First-principles data

Within revPBE, the (0001) surface of β-Si3N4 (5.9-Å-thick slab) is found to have a calculated band gap of 2.27 eV. Measurements on bulk Si3N4 (amorphous) find a band gap of 5.0 eV (stoichiometric). monoclinic In4Se3S (C2/m, no. 12) was studied in MACE-MPA-0+D3(BJ) (machine-learned potential) (remark: without LO-TO splitting), where its highest zone-center phonon equals 268 cm⁻¹. tetragonal LiSbTe2 (P-42_1m, no. 113) was studied in SevenNet-0 (machine-learned potential) (remark: doubtful: it relaxed to a cell whose proportions differ from the given one's by over 8%), where its volume equals 31.3 Å³ per atom. Within vdW-DF, Li4GeS3O (Cmc21) is found to have a formation energy of -1.37 eV per atom. Within rev-vdW-DF2, an ultrathin sheet of rhombohedral YbGePI (R3m, no. 160) (thickness 1 layer) (remark: doubtful; 4f levels left out) is found to have an electron affinity of 4.77 eV. Within DFT-PBEsol, the (0 1 0) surface of orthorhombic TiGeO4 (Cmmm, no. 65) (9.6-Å-thick slab) is found to have an electron affinity of 6.70 eV. Within DFT-PBE, a neutral O vacancy in cubic CaTiO3 (Pm-3m) (40-atom cell) is found to have a calculated widest gap near the Fermi level of 2.173 eV and a calculated gap between filled and empty levels of 0.000 eV. In the lab, undoped CaTiO3 (perovskite, Pnma) shows a band gap of 3.5 eV (approximate). Zn_Al (next to 10 Al and 3 Co) in hexagonal Co2Al5 (P6_3/mmc, no. 194) (substitution level 1/20) was studied in DFT-PBEsol, where its substitution energy equals 0.53 eV. Within DFT (r2SCAN), a neutral O vacancy (site 4 of 4) in VNb2TaO8 (Cmm2) (24-atom cell, from the pure elements) is found to have a formation energy of 6.56 eV. Within PBE+D4, the (11-20) surface of rhombohedral Na2ClBr (R-3m, no. 166) (15.9-Å-thick slab) (remark: doubtful: it includes the strain energy of another functional's geometry) is found to have a surface energy of 0.42 J/m². Within SevenNet-l3i5 (machine-learned potential), Sc4O3S3 (R32) is found to have a bulk modulus of 101 GPa. Cd5Se4Te (I-4m2) was studied in DFT-PBE, where its formation energy equals -0.58 eV per atom.